First-principles data

Formula & Space group & Functional & Result \\
\hline
Dy5Si3B & P63/mcm & r2SCAN & n(Dy 5d) per atom summed over filled states 2.1; centroid of the occupied Dy 5d PDOS (EF = 0) -2.11 eV; n(Si 3p) per atom summed over filled states 3.1; centroid of the occupied Si 3p PDOS (EF = 0) -1.87 eV; n(B 2p) per atom summed over filled states 2.3; centroid of the occupied B 2p PDOS (EF = 0) -1.29 eV \\
Ag7Al3 & Pmm2 & r2SCAN & n(Ag 4d) per atom summed over filled states 9.8; centroid of the occupied Ag 4d PDOS (EF = 0) -5.17 eV; n(Al 3p) per atom summed over filled states 2.4; centroid of the occupied Al 3p PDOS (EF = 0) -4.11 eV \\
Sc8AgTe3 & Pm & r2SCAN & n(Te 5p) per atom summed over filled states 4.6; centroid of the occupied Te 5p PDOS (EF = 0) -4.41 eV \\
TaSi & P213 & r2SCAN & n(Ta 5d) per atom summed over filled states 4.2; centroid of the occupied Ta 5d PDOS (EF = 0) -2.58 eV; n(Si 3p) per atom summed over filled states 2.8; centroid of the occupied Si 3p PDOS (EF = 0) -3.46 eV \\
La2Ir3ZnAl4 & P-4m2 & r2SCAN & n(Zn 3d) per atom summed over filled states 9.9; centroid of the occupied Zn 3d PDOS (EF = 0) -7.68 eV; n(Al 3p) per atom summed over filled states 2.2; centroid of the occupied Al 3p PDOS (EF = 0) -3.34 eV \\
Co3Rh & Pm-3m & r2SCAN & n(Co 3d) per atom summed over filled states 7.7; centroid of the occupied Co 3d PDOS (EF = 0) -2.93 eV; n(Rh 4d) per atom summed over filled states 8.4; centroid of the occupied Rh 4d PDOS (EF = 0) -3.16 eV \\
potassium metatitanate & Cmcm & r2SCAN & n(K 3p) per atom summed over filled states 6.0; band center ε_3p − E_VBM of occupied K states -12.16 eV; n(Ti 3d) per atom summed over filled states 2.1; band center ε_3d − E_VBM of occupied Ti states -2.29 eV; n(O 2p) per atom summed over filled states 5.0; band center ε_2p − E_VBM of occupied O states -1.52 eV \\
Mn2ScInO6 & R3 & r²SCAN+U & n(Mn 3d) per atom summed over filled states 4.9; band center ε_3d − E_VBM of occupied Mn states -3.96 eV; n(Sc 3d) per atom summed over filled states 1.2; band center ε_3d − E_VBM of occupied Sc states -4.17 eV; n(In 5s) per atom summed over filled states 0.5; band center ε_5s − E_VBM of occupied In states -6.34 eV \\
CeRuIn2 & Cmcm & r2SCAN & n(In 5s) per atom summed over filled states 1.0; centroid of the occupied In 5s PDOS (EF = 0) -6.37 eV; n(In 5p) per atom summed over filled states 2.0; centroid of the occupied In 5p PDOS (EF = 0) -2.99 eV \\
MgMnGa2O6 & R3 & r²SCAN+U & n(Mn 3d) per atom summed over filled states 4.8; band center ε_3d − E_VBM of occupied Mn states -3.43 eV; n(Ga 4s) per atom summed over filled states 0.5; band center ε_4s − E_VBM of occupied Ga states -5.46 eV; n(Ga 4p) per atom summed over filled states 0.7; band center ε_4p − E_VBM of occupied Ga states -3.51 eV \\
Y3Mg3RhCuAl & P-6 & r2SCAN & n(Al 3p) per atom summed over filled states 2.8; centroid of the occupied Al 3p PDOS (EF = 0) -1.66 eV \\
CaGa2As2 & R-3m & r2SCAN & n(Ga 4s) per atom summed over filled states 1.1; band center ε_4s − E_VBM of occupied Ga states -7.63 eV; n(Ga 4p) per atom summed over filled states 1.9; n(As 4s) per atom summed over filled states 1.5; band center ε_4s − E_VBM of occupied As states -11.85 eV; n(As 4p) per atom summed over filled states 4.1 \\
C3H13CaO11P & P21 & r²SCAN+rVV10 & n(H 1s) per atom summed over filled states 0.4; band center ε_1s − E_VBM of occupied H states -6.17 eV; n(C 2p) per atom summed over filled states 2.4; band center ε_2p − E_VBM of occupied C states -5.36 eV; n(P 3p) per atom summed over filled states 1.1; band center ε_3p − E_VBM of occupied P states -5.20 eV \\
BaCaSn3 & Cmcm & r2SCAN & n(Ba 5p) per atom summed over filled states 6.0; centroid of the occupied Ba 5p PDOS (EF = 0) -14.03 eV; n(Sn 5s) per atom summed over filled states 1.6; centroid of the occupied Sn 5s PDOS (EF = 0) -7.18 eV; n(Sn 5p) per atom summed over filled states 3.2; centroid of the occupied Sn 5p PDOS (EF = 0) -2.15 eV \\
Rb8Zr6GeBr20 & Fm-3m & r²SCAN+rVV10 & n(Ge 4p) per atom summed over filled states 2.9; band center ε_4p − E_VBM of occupied Ge states -3.91 eV; n(Br 4p) per atom summed over filled states 5.5; band center ε_4p − E_VBM of occupied Br states -4.92 eV \\
CrNi & P4/mmm & r2SCAN & n(Cr 3d) per atom summed over filled states 5.1; centroid of the occupied Cr 3d PDOS (EF = 0) -2.09 eV; n(Ni 3d) per atom summed over filled states 8.8; centroid of the occupied Ni 3d PDOS (EF = 0) -2.17 eV \\
Na3Np3ZrS8 & R-3m & r2SCAN & n(Np 6d) per atom summed over filled states 1.9; n(Np 5f) per atom summed over filled states 4.2; band center ε_5f − E_VBM of occupied Np states -0.78 eV; n(Zr 4d) per atom summed over filled states 2.5; n(S 3p) per atom summed over filled states 4.7; band center ε_3p − E_VBM of occupied S states -3.43 eV \\
LaCuMg2Se4 & Cmcm & r2SCAN & n(La 5d) per atom summed over filled states 1.8; n(La 4f) per atom summed over filled states 0.2; band center ε_4f − E_VBM of occupied La states -1.70 eV; n(Cu 3d) per atom summed over filled states 9.8; band center ε_3d − E_VBM of occupied Cu states -1.98 eV; n(Se 4p) per atom summed over filled states 5.1 \\
C14 GdRu2 & - & r2SCAN & n(Gd 5d) per atom summed over filled states 2.1; centroid of the occupied Gd 5d PDOS (EF = 0) -2.38 eV; n(Gd 4f) per atom summed over filled states 7.1; centroid of the occupied Gd 4f PDOS (EF = 0) -4.70 eV; n(Ru 4d) per atom summed over filled states 7.2; centroid of the occupied Ru 4d PDOS (EF = 0) -2.46 eV \\
MnNb(PO4)2 & P21/m & r²SCAN+U & n(O 2p) per atom summed over filled states 5.0; band center ε_2p − E_VBM of occupied O states -5.89 eV \\
Ca2Cu7In12 & P-3 & r2SCAN & n(Cu 3d) per atom summed over filled states 9.7; centroid of the occupied Cu 3d PDOS (EF = 0) -3.34 eV; n(In 5s) per atom summed over filled states 1.2; centroid of the occupied In 5s PDOS (EF = 0) -5.59 eV; n(In 5p) per atom summed over filled states 2.3; centroid of the occupied In 5p PDOS (EF = 0) -3.35 eV \\
BiRh2Te2 & P63/mmc & r²SCAN+rVV10 & n(Bi 6s) per atom summed over filled states 1.7; centroid of the occupied Bi 6s PDOS (EF = 0) -11.57 eV; n(Bi 6p) per atom summed over filled states 3.1; centroid of the occupied Bi 6p PDOS (EF = 0) -3.76 eV; n(Rh 4d) per atom summed over filled states 8.4; centroid of the occupied Rh 4d PDOS (EF = 0) -2.66 eV \\
Cs3Y2(NH2)9 & R-3c & r2SCAN & n(Cs 5p) per atom summed over filled states 5.9; band center ε_5p − E_VBM of occupied Cs states -8.06 eV; n(Y 4d) per atom summed over filled states 1.3; band center ε_4d − E_VBM of occupied Y states -2.37 eV; n(N 2p) per atom summed over filled states 4.4; band center ε_2p − E_VBM of occupied N states -2.76 eV \\
Pt3SnBi5 & P2/m & r²SCAN+rVV10 & n(Bi 6s) per atom summed over filled states 1.8; centroid of the occupied Bi 6s PDOS (EF = 0) -11.15 eV; n(Bi 6p) per atom summed over filled states 3.1; centroid of the occupied Bi 6p PDOS (EF = 0) -3.19 eV \\
Ta2Mn3Ge & P63/mmc & r2SCAN & n(Ge 4p) per atom summed over filled states 3.2; centroid of the occupied Ge 4p PDOS (EF = 0) -4.20 eV \\
BaInOsO6 & P312 & r2SCAN & n(Ba 5p) per atom summed over filled states 5.9; band center ε_5p − E_VBM of occupied Ba states -11.81 eV; n(In 5s) per atom summed over filled states 0.5; band center ε_5s − E_VBM of occupied In states -5.72 eV; n(In 5p) per atom summed over filled states 0.6; band center ε_5p − E_VBM of occupied In states -4.68 eV \\
SrAg2PbBr6 & R-3 & r²SCAN+rVV10 & n(Ag 4d) per atom summed over filled states 9.9; band center ε_4d − E_VBM of occupied Ag states -2.09 eV; n(Pb 6s) per atom summed over filled states 2.0; band center ε_6s − E_VBM of occupied Pb states -6.80 eV; n(Pb 6p) per atom summed over filled states 1.4; n(Br 4p) per atom summed over filled states 5.6 \\
Pd3SnTe & Pmmn & r²SCAN+rVV10 & n(Te 5s) per atom summed over filled states 1.8; centroid of the occupied Te 5s PDOS (EF = 0) -11.92 eV; n(Te 5p) per atom summed over filled states 4.1; centroid of the occupied Te 5p PDOS (EF = 0) -3.99 eV \\
K2MgSnBr6 & P21/c & r²SCAN+rVV10 & n(K 3p) per atom summed over filled states 6.0; band center ε_3p − E_VBM of occupied K states -12.56 eV; n(Sn 5s) per atom summed over filled states 1.9; band center ε_5s − E_VBM of occupied Sn states -4.75 eV; n(Sn 5p) per atom summed over filled states 1.4; n(Br 4p) per atom summed over filled states 5.6 \\
C24H26Cr & P-1 & r²SCAN+rVV10 & n(Cr 3d) per atom summed over filled states 4.7; band center ε_3d − E_VBM of occupied Cr states -2.43 eV; n(C 2p) per atom summed over filled states 3.1; band center ε_2p − E_VBM of occupied C states -7.08 eV; n(H 1s) per atom summed over filled states 0.6; band center ε_1s − E_VBM of occupied H states -7.07 eV \\
Ag2MnInS4 & I-4 & r2SCAN & n(Ag 4d) per atom summed over filled states 9.7; centroid of the occupied Ag 4d PDOS (EF = 0) -3.32 eV; n(Mn 3d) per atom summed over filled states 5.3; centroid of the occupied Mn 3d PDOS (EF = 0) -2.79 eV; n(In 5s) per atom summed over filled states 1.0; centroid of the occupied In 5s PDOS (EF = 0) -6.91 eV \\
C7H14ClN10O6Sm & P-1 & r²SCAN+rVV10 & n(N 2p) per atom summed over filled states 3.4; band center ε_2p − E_VBM of occupied N states -4.77 eV; n(H 1s) per atom summed over filled states 0.6; band center ε_1s − E_VBM of occupied H states -6.17 eV; n(Cl 3p) per atom summed over filled states 5.6; band center ε_3p − E_VBM of occupied Cl states -1.54 eV \\